Computed values

Ba2Ti2O5 (space group P4/mmm), neutral point defect Ba_Ti, periodic cell with 36 atoms
functional: r2SCAN
mean outward relaxation of the nearest neighbours around the defect: 0.537 Å
displacement d_max of the most displaced host atom: 2.540 Å

TlGeI3 (space group Pnma), neutral point defect V_Ge, periodic cell with 40 atoms
functional: r2SCAN
mean outward relaxation of the nearest neighbours around the defect: 0.066 Å
displacement d_max of the most displaced host atom: 0.350 Å